First-principles data

HSEsol predicts that LaYCu2Te4 (P-3m1, #164) has a magnetic moment of 0.00 μB/atom.
HSE06 hybrid DFT gives K2SiAs2 (Ibam) a calculated band gap of 1.71 eV.